Calculated properties

r²SCAN with hybrid band edges gives GaN with an amorphous Dy2Zn2O5 overlayer (remark: a learned potential made the glass; 4f levels left out) a hole barrier height of 1.002 eV.
r²SCAN with HSE06 band edges gives TiCr2 on ZnSe(110) (remark: this method failed its lab check) an E_c − E_F at the interface of 0.32 eV and an E_F − E_v at the interface of 1.97 eV.
r²SCAN with HSE06 band edges gives amorphous Al2O3 covered by crystalline Ru3Be, interfacial oxygen 4.5 nm⁻² (remark: a learned potential made the glass; doubtful) an E_F − E_v at the interface of 3.227 eV.
r²SCAN+rVV10 predicts that thortveitite-type Y2Si2O7(111) with a Pd(111) overlayer (remark: this method failed a lab check: a work of adhesion's change between two substrates) has a W_sep of 1.06 J m⁻², a W_ad (capped at 2γ_metal) of 1.06 J m⁻² and a Young contact angle θ_Y of 116 degrees.
r²SCAN+rVV10 gives a film of orthorhombic Hf3AlN(010) on cubic GaN(110) (remark: this method failed a lab check: work of separation) a W_sep of 4.06 J m⁻².
r²SCAN+rVV10 with HSE06 band edges gives a film of fcc Ag(111) on rhombohedral BiAlO3(11-20) (remark: this method failed a lab check: a barrier's change between two metals on one substrate) an E_F − E_v at the interface of 2.79 eV.
HSE06 with spin–orbit coupling gives the Ga0.6875In0.3125Sb–In0.875Al0.125As0.75Sb0.25 heterointerface, pseudomorphic on GaSb(110) a band offset CBM(second layer) − CBM(first layer) of -0.615 eV, a band offset VBM(first layer) − VBM(second layer) of 0.491 eV, a calculated bandgap of the first layer of 0.406 eV and a calculated bandgap of the second layer of 0.283 eV.
r2SCAN gives Si with an amorphous Hf0.6Sc0.4O1.8 overlayer (remark: a learned potential made the glass; this method failed its lab check) a dielectric layer mass density of 7.008 g/cm³ and an insulator's high-frequency relative permittivity ε_∞ of 4.088.
a dielectric-dependent hybrid with spin–orbit coupling predicts that KTaO3/LaAl0.5In0.5O3 on SrTiO3(001) (remark: this method failed a lab check: barrier for electrons) has a band offset CBM(second layer) − CBM(first layer) of 2.595 eV.
r²SCAN+rVV10 gives α-MoB-type WB(110) with a Cu(001) overlayer a W_sep of 3.35 J m⁻², a W_ad (capped at 2γ_metal) of 3.35 J m⁻², a Young contact angle θ_Y of 49 degrees and an interface spacing of 1.53 Å.
r²SCAN with HSE06 band edges predicts that largely disordered LaPt on amorphous Al2O3 with 4.5 O/nm² between them (remark: a learned potential made the glass; doubtful) has an E_F − E_v at the interface of 4.78 eV.
r²SCAN with hybrid band edges gives 4H-SiC with an amorphous Al2Zn2O5 overlayer (remark: a learned potential made the glass) a hole barrier height of 2.688 eV.
r²SCAN+rVV10 predicts that a film of X1-La2SiO5(10-1) on orthorhombic Ag3AsS4(010) has a W_sep of 0.47 J m⁻², a d_min (film–substrate) of 2.22 Å and an interface dipole of -0.59 eV.
r2SCAN gives PdCoO2 on AlN(0001) an interface energy per unit area of -3.71 J m⁻².
a dielectric-dependent hybrid with spin–orbit coupling gives the LaInO3–Sr0.5Ba0.5ZrO3 heterointerface, pseudomorphic on LaInO3(001) (remark: this method failed a lab check: barrier for electrons) a band offset CBM(second layer) − CBM(first layer) of 0.206 eV.
r²SCAN+rVV10 with HSE06 band edges gives monolayer arsenene on Zn(10-10) (remark: this method failed a lab check: a barrier's change between two contacts, against spectra) an E_c − E_F at the interface of 0.767 eV and an E_F − E_v at the interface of 1.338 eV.
r²SCAN+rVV10 gives a film of L21 Co2FeAl(111) on rhombohedral CrCl3(0001) (remark: this method failed a lab check: work of separation) a W_sep of 1.05 J m⁻².
r2SCAN gives Ta2C on InP(110) an interface energy per unit area of 1.05 J m⁻².
r²SCAN+rVV10 with HSE06 band edges predicts that rhombohedral KYS2(10-14)/orthorhombic MgSiN2(010) has a band offset VBM(film) − VBM(substrate) of 0.99 eV and a band offset CBM(film) − CBM(substrate) of -1.35 eV.
r²SCAN+rVV10 predicts that a film of monoclinic HfZrO4(001) on cubic Fe(110) (remark: this method missed its lab check) has a total (electronic + ionic) dielectric constant of the film's bulk phase along the interface normal of 19.9 and an electronic contribution to the film material's bulk dielectric constant along the normal of 4.82.
r²SCAN+rVV10 gives a film of fcc Au(111) on rhombohedral GeTe(11-20) a d_min (film–substrate) of 2.54 Å and an interface dipole of 0.64 eV.
r²SCAN+rVV10 with HSE06 band edges predicts that I4/mcm Zr2Ni(101) on Fm-3m PbS(100) (remark: this method failed a lab check: a barrier's change between two metals on one substrate) has an E_F − E_v at the interface of 0.25 eV.
r²SCAN+rVV10 predicts that a film of cubic YPt3(110) on cubic Fe(110) has a W_sep of 5.08 J m⁻², a d_min (film–substrate) of 2.50 Å and a contact potential of -0.04 eV.
r²SCAN+rVV10 with HSE06 band edges predicts that the HfNCl/In2Se3-tet vdW heterojunction has a band offset CBM(top layer) − CBM(bottom layer) of -0.122 eV.